Computed values

According to DFT-r2SCAN, La on amorphous ZrO2 (remark: a learned potential made the glass) has a work function of the metal surface exposed by separating the interface of 2.82 eV.
According to DFT-r2SCAN, Al2O3 with a La3Pt overlayer (remark: a learned potential made the glass) has a work function of the metal surface exposed by separating the interface of 2.66 eV.
At the DFT-r2SCAN level, Al2O3 with an Ir3Ta overlayer (remark: a learned potential made the glass) shows a work function of the metal surface exposed by separating the interface of 4.67 eV and a W_sep (unrelaxed) of 2.21 J/m².
According to DFT-r2SCAN, HfO2 with a PtRu overlayer (remark: a learned potential made the glass) has a work function of the metal surface exposed by separating the interface of 4.99 eV and a W_sep (unrelaxed) of 1.78 J/m².
At the DFT-r2SCAN level, ZrO2 with a CrTi overlayer (remark: a learned potential made the glass) shows a work function of the metal surface exposed by separating the interface of 3.65 eV and a W_sep (unrelaxed) of 4.07 J/m².
According to DFT-r2SCAN, PtTi on amorphous HfSiO4 (remark: a learned potential made the glass) has a work function of the metal surface exposed by separating the interface of 3.54 eV and a W_sep (unrelaxed) of 2.16 J/m².
According to DFT-r2SCAN, HfSiO4 with a Pt3Os overlayer (remark: a learned potential made the glass) has a work function of the metal surface exposed by separating the interface of 5.19 eV and a W_sep (unrelaxed) of 0.807 J/m².
At the DFT-r2SCAN level, HfO2 with an AuCr overlayer (remark: a learned potential made the glass) shows a work function of the metal surface exposed by separating the interface of 4.29 eV and a W_sep (unrelaxed) of 1.60 J/m².
At the DFT-r2SCAN level, HfSiO4 with an Y3Pt overlayer (remark: a learned potential made the glass) shows a work function of the metal surface exposed by separating the interface of 2.82 eV.
At the DFT-r2SCAN level, AlCa on amorphous Al2O3 (remark: a learned potential made the glass) shows a work function of the metal surface exposed by separating the interface of 2.70 eV and a W_sep (unrelaxed) of 2.18 J/m².
At the DFT-r2SCAN level, ZrO2 with a Ta overlayer (remark: a learned potential made the glass) shows a work function of the metal surface exposed by separating the interface of 4.01 eV and a W_sep (unrelaxed) of 4.04 J/m².
At the DFT-r2SCAN level, ZrO2 with a Ba3Ir overlayer (remark: a learned potential made the glass) shows a work function of the metal surface exposed by separating the interface of 2.33 eV.
According to DFT-r2SCAN, HfO2 with an Ir3Al overlayer (remark: a learned potential made the glass) has a work function of the metal surface exposed by separating the interface of 4.57 eV and a W_sep (unrelaxed) of 2.61 J/m².
According to DFT-r2SCAN, Al2O3 with an AlMg overlayer (remark: a learned potential made the glass) has a work function of the metal surface exposed by separating the interface of 3.54 eV and a W_sep (unrelaxed) of 1.64 J/m².
According to DFT-r2SCAN, HfO2 with a Sr3Au overlayer (remark: a learned potential made the glass) has a work function of the metal surface exposed by separating the interface of 2.57 eV.
According to DFT-r2SCAN, Pb on amorphous HfO2 (remark: a learned potential made the glass) has a work function of the metal surface exposed by separating the interface of 3.85 eV and a W_sep (unrelaxed) of 0.238 J/m².
At the DFT-r2SCAN level, HfO2 with an OsTi overlayer (remark: a learned potential made the glass) shows a work function of the metal surface exposed by separating the interface of 3.48 eV and a W_sep (unrelaxed) of 3.42 J/m².
According to DFT-r2SCAN, Al2O3 with a Ca3Ir overlayer (remark: a learned potential made the glass) has a work function of the metal surface exposed by separating the interface of 2.73 eV.
At the DFT-r2SCAN level, Be on amorphous ZrO2 (remark: a learned potential made the glass) shows a work function of the metal surface exposed by separating the interface of 4.08 eV and a W_sep (unrelaxed) of 2.97 J/m².
At the DFT-r2SCAN level, Al2O3 with an AuCa overlayer (remark: a learned potential made the glass) shows a work function of the metal surface exposed by separating the interface of 2.72 eV and a W_sep (unrelaxed) of 2.04 J/m².
At the DFT-r2SCAN level, HfSiO4 with a Ca3Be overlayer (remark: a learned potential made the glass) shows a work function of the metal surface exposed by separating the interface of 2.76 eV.
According to DFT-r2SCAN, Mg3Sr on amorphous HfO2 (remark: a learned potential made the glass) has a work function of the metal surface exposed by separating the interface of 2.81 eV.
According to DFT-r2SCAN, HfSiO4 with a SnTa overlayer (remark: a learned potential made the glass) has a work function of the metal surface exposed by separating the interface of 4.44 eV and a W_sep (unrelaxed) of 0.261 J/m².
According to DFT-r2SCAN, Al2O3 with a Mg3Pt overlayer (remark: a learned potential made the glass) has a work function of the metal surface exposed by separating the interface of 3.37 eV.
According to DFT-r2SCAN, HfO2 with a LaRu overlayer (remark: a learned potential made the glass) has a work function of the metal surface exposed by separating the interface of 2.73 eV and a W_sep (unrelaxed) of 2.35 J/m².
According to DFT-r2SCAN, CaW on amorphous ZrO2 (remark: a learned potential made the glass) has a work function of the metal surface exposed by separating the interface of 2.97 eV and a W_sep (unrelaxed) of 3.34 J/m².
At the DFT-r2SCAN level, HfSiO4 with a Pt overlayer (remark: a learned potential made the glass) shows a work function of the metal surface exposed by separating the interface of 5.33 eV and a W_sep (unrelaxed) of 0.649 J/m².
At the DFT-r2SCAN level, HfO2 with a Sb3Hf overlayer (remark: a learned potential made the glass) shows a work function of the metal surface exposed by separating the interface of 4.21 eV and a W_sep (unrelaxed) of 1.07 J/m².
At the DFT-r2SCAN level, Pt3Pd on amorphous Al2O3 (remark: a learned potential made the glass) shows a work function of the metal surface exposed by separating the interface of 5.17 eV and a W_sep (unrelaxed) of 1.17 J/m².
According to DFT-r2SCAN, HfO2 with a Rh overlayer (remark: a learned potential made the glass) has a work function of the metal surface exposed by separating the interface of 4.76 eV and a W_sep (unrelaxed) of 1.80 J/m².
According to DFT-r2SCAN, ZrO2 with a Mg3Au overlayer (remark: a learned potential made the glass) has a work function of the metal surface exposed by separating the interface of 3.56 eV.
At the DFT-r2SCAN level, ZrO2 with a Sc3Ir overlayer (remark: a learned potential made the glass) shows a work function of the metal surface exposed by separating the interface of 3.23 eV and a W_sep (unrelaxed) of 4.21 J/m².